First-principles data

Pca21-phase ZrO₂ with strontium on 3.12% of its cation sites, 1.56% of its O sites vacant to compensate and a further 3.12% vacant without compensation, fully relaxed, one Zr₃₁SrO₆₁ SQS, uniform shift-across (SA) switching path through Pbcm, O passing through the cation planes by r2SCAN+rVV10 (remark: this method missed its lab check; real films switch at far lower fields) -> intrinsic coercive field for forward switching, from the steepest slope of the energy path 13.1 MV/cm, intrinsic Ec from the steepest slope of the path (backward) 12.6 MV/cm
polar orthorhombic (Pca21) ZrO₂ with Zn on 3.12% of the cation sites and compensating vacancies on 1.56% of the O sites, (111) film with εxx = εyy = 0% in the film plane, one Zr₃₁ZnO₆₃ SQS supercell, homogeneous reversal, former spacer layers carrying the polarization afterwards and former polar layers acting as spacers by r2SCAN+rVV10 (remark: this method missed its lab check; real films switch at far lower fields) -> intrinsic coercive field for forward switching, from the steepest slope of the energy path 8.8 MV/cm, intrinsic Ec from the steepest slope of the path (backward) 6.6 MV/cm
Mg/Ti co-substituted wurtzite AlN with cation-site fractions of 16.7% Mg and 16.7% Ti, uniform switching path through layered-hexagonal, (0001) film, ε_biax = +3%, one quasirandom Al₃₂Mg₈Ti₈N₄₈ cell by LDA (remark: the same calculation in r2SCAN+rVV10 missed its lab check; real films switch at far lower fields) -> intrinsic coercive field for forward switching, from the steepest slope of the energy path 5.9 MV/cm, intrinsic Ec from the steepest slope of the path (backward) 5.6 MV/cm
polar o-Hf₀.₅Zr₀.₅O₂ co-doped on the cation sublattice with Zn (6.25%) and W (6.25%), zero external stress, single Hf₁₄Zr₁₄Zn₂W₂O₆₄ SQS cell, concerted ferroelectric switching via tetragonal geometry by GGA-PBEsol (remark: the same calculation in r2SCAN+rVV10 missed its lab check; real films switch at far lower fields) -> intrinsic coercive field for forward switching, from the steepest slope of the energy path 8.4 MV/cm, intrinsic Ec from the steepest slope of the path (backward) 14.7 MV/cm
Li/Hf co-substituted wurtzite AlN with cation-site fractions of 12.5% Li and 25% Hf, zero stress, single Al₃₀Hf₁₂Li₆N₄₈ SQS, homogeneous polarization switching via the nonpolar h-BN-like phase by LDA (remark: the same calculation in r2SCAN+rVV10 missed its lab check; real films switch at far lower fields) -> intrinsic coercive field for forward switching, from the steepest slope of the energy path 3.3 MV/cm, intrinsic Ec from the steepest slope of the path (backward) 3.9 MV/cm
polar orthorhombic (Pca21) ZrO₂ with S on 1.56% of the anion sites, homogeneous switching via polar/spacer layer exchange, stress-free Zr₃₂O₆₃S cell by r2SCAN+rVV10 (remark: this method missed its lab check; the saddle didn't fully converge; real films switch at far lower fields) -> intrinsic coercive field for forward switching, from the steepest slope of the energy path 10.3 MV/cm, intrinsic Ec from the steepest slope of the path (backward) 7.9 MV/cm
Y,H-codoped polar orthorhombic ZrO₂ (Pca2₁) with Y on 3.12% of cation sites and H on 1.56% of anion sites, zero external stress, single Zr₃₁YO₆₃H SQS cell, concerted ferroelectric switching via tetragonal geometry by r²SCAN (remark: the same calculation in r2SCAN+rVV10 missed its lab check; real films switch at far lower fields) -> intrinsic coercive field for forward switching, from the steepest slope of the energy path 9.4 MV/cm, intrinsic Ec from the steepest slope of the path (backward) 9.0 MV/cm
polar orthorhombic (Pca21) Hf₀.₅Zr₀.₅O₂ with Sr on 6.25% of the cation sites and compensating vacancies on 3.12% of the O sites, (111) film with εxx = εyy = -2% in the film plane, one Hf₁₅Zr₁₅Sr₂O₆₂ SQS supercell, homogeneous reversal via space group Pbcm, O atoms traversing the cation planes by GGA-PBEsol (remark: the same calculation in r2SCAN+rVV10 missed its lab check; real films switch at far lower fields) -> intrinsic coercive field for forward switching, from the steepest slope of the energy path 15.4 MV/cm, intrinsic Ec from the steepest slope of the path (backward) 18.0 MV/cm